DFT results

compound & functional & remark & result \\
\hline
non-crystalline P$_{10}$Se$_{60}$Te$_{30}$ & r2SCAN+rVV10 & a learned potential made the glass & harmonic c$_V$ at 100 K 0.207 J/(g K); harmonic c$_V$ at 150 K 0.238 J/(g K); harmonic c$_V$ at 200 K 0.253 J/(g K); harmonic c$_V$ at 250 K 0.262 J/(g K); harmonic c$_V$ at 300 K 0.267 J/(g K); harmonic c$_V$ at 400 K 0.273 J/(g K) \\
non-crystalline 30.6Al$_2$O$_3$-53.1SiO$_2$-10.9MgO-5.4Sc$_2$O$_3$ (mol%) & a learned potential & - & density ρ 2.669 g/cm^3; atomic number density 77.427 atoms/nm³; ⟨CN_cation⟩ 4.335 \\
non-crystalline 82.4SiO$_2$-14.1Ta$_2$O$_5$-3.5Sc$_2$O$_3$ (mol%) & r²SCAN & a learned potential made the glass & ΔE$_{form}$ -2.953 eV/atom \\
non-crystalline 71.8SiO$_2$-19.2La$_2$O$_3$-9Al$_2$O$_3$ (mol%) & a learned potential & - & density ρ 3.654 g/cm^3; atomic number density 68.210 atoms/nm³; ⟨CN_cation⟩ 4.945 \\